Calculations on an ultrathin sheet of monoclinic Ga5InTe3Se3 [#8] (number of layers: 1) with MS-PBEl (remark: doubtful: it includes the strain energy of another functional's geometry) yield a formation enthalpy of -0.44 eV/atom.
With PET-OMat-S (machine-learned potential), we obtain for monoclinic Ga3Al3S6TeSe2 [#8] a formation enthalpy of -0.75 eV/atom.
Calculations on orthorhombic IrScY [#62] with DFT-HSE06 (remark: doubtful: it includes the strain energy of another functional's geometry) yield a formation enthalpy of -0.90 eV/atom.
Calculations on Cs3Au2I [P4/mmm] with DFT (LDA) (remark: doubtful: it includes the strain energy of another functional's geometry) yield a formation enthalpy of -0.76 eV/atom.
With vdW-DF3-opt2, we obtain for tetragonal Hf3Te2 [#139] a formation enthalpy of -0.60 eV/atom.
With DFT-PBEsol, we obtain for BeZn2Te3 [Imm2] a formation enthalpy of -0.38 eV/atom.
With vdW-DF2, we obtain for an ultrathin sheet of trigonal RhPCl2 [#156] (number of layers: 1) a formation enthalpy of -0.83 eV/atom.
Calculations on tetragonal TaNaN2 [#122] with DFT-PBEsol yield a formation enthalpy of -0.95 eV/atom.
With r2SCAN+SOC, we obtain for monoclinic Pt2Ag2Ta [#8] a formation enthalpy of -0.24 eV/atom.
Calculations on orthorhombic Ti2Hf3C2N3 [#44] with r2SCAN+SOC (remark: doubtful: it includes the strain energy of another functional's geometry) yield a formation enthalpy of -1.61 eV/atom.
Calculations on W2Mo3Se10 [Cm] with PET-OMAD-S+D3(BJ) (machine-learned potential) yield a formation enthalpy of -0.65 eV/atom.
Calculations on Ag4Cu [Cmcm] with DFT (LDA) (remark: doubtful: it includes the strain energy of another functional's geometry) yield a formation enthalpy of 0.09 eV/atom.
With DFT (LDA), we obtain for monoclinic ordered GeMgSe0.5STe0.5 [#8] (remark: doubtful: it includes the strain energy of another functional's geometry) a formation enthalpy of -0.72 eV/atom.
Calculations on trigonal Ga2BaGe2 [#164] with DFT-HSE06 (remark: doubtful: it includes the strain energy of another functional's geometry) yield a formation enthalpy of -0.37 eV/atom.
Calculations on monoclinic Sn4MgSe5 [#12] with DFT-HSE06 yield a formation enthalpy of -0.57 eV/atom.
With PET-OMat-S (machine-learned potential), we obtain for Hf4ZrC2N3 [I4mm] a formation enthalpy of -1.51 eV/atom.
With SCAN, we obtain for rhombohedral ordered Mg0.8Cd0.2Te [#160] (remark: doubtful: it includes the strain energy of another functional's geometry) a formation enthalpy of -0.89 eV/atom.
Calculations on orthorhombic PtCo5Mn6 [#71] with DFT-HSE06 (remark: doubtful: it includes the strain energy of another functional's geometry) yield a formation enthalpy of -0.11 eV/atom.
With DFT-PBEsol, we obtain for monoclinic V3Ti2C4 [#12] a formation enthalpy of -0.73 eV/atom.
With PET-OMAD-S (machine-learned potential), we obtain for tetragonal ordered Cu4Sn0.5Ge0.5 [#89] a formation enthalpy of 0.13 eV/atom.
Calculations on orthorhombic Bi3La7N2 [#65] with DFT-HSE06 (remark: doubtful: it includes the strain energy of another functional's geometry) yield a formation enthalpy of -1.08 eV/atom.
With r2SCAN+D3(BJ), we obtain for AgAuP2O4 [Pm] a formation enthalpy of -1.22 eV/atom.
With r2SCAN+D3(BJ), we obtain for monoclinic SnTaHfSe6 [#8] a formation enthalpy of -0.94 eV/atom.
With DFT-PBEsol, we obtain for monoclinic InAgMgSeS2 [#8] a formation enthalpy of -0.70 eV/atom.
Calculations on orthorhombic ordered Sc2LiAl0.5Ga1.5 [#38] with PET-OMAD-S (machine-learned potential) yield a formation enthalpy of -0.41 eV/atom.
Calculations on hexagonal Sc2SbTe [#194] with DFT-HSE06 (remark: doubtful: it includes the strain energy of another functional's geometry) yield a formation enthalpy of -1.27 eV/atom.
Calculations on Cs3K2RbS6 [Imm2] with optB88-vdW (remark: doubtful: it includes the strain energy of another functional's geometry) yield a formation enthalpy of -1.12 eV/atom.
With mBEEF, we obtain for monoclinic SnZrS4 [#4] (remark: doubtful: it includes the strain energy of another functional's geometry) a formation enthalpy of -0.90 eV/atom.
Calculations on delafossite CuGaO2 [R-3m] with DFT (LDA) (remark: doubtful: it includes the strain energy of another functional's geometry) yield a formation enthalpy of -1.53 eV/atom.
Calculations on monoclinic AlWO4 [#12] with DFT (LDA) (remark: doubtful: it includes the strain energy of another functional's geometry) yield a formation enthalpy of -2.88 eV/atom.
With optB88-vdW, we obtain for HfZr5Ru4 [P4/mmm] (remark: doubtful: it includes the strain energy of another functional's geometry) a formation enthalpy of -0.56 eV/atom.
With HSE06+D3(BJ), we obtain for a sheet of ScHfTe4 [P2/m] (1 layer) (remark: doubtful: it includes the strain energy of another functional's geometry) a formation enthalpy of -0.84 eV/atom.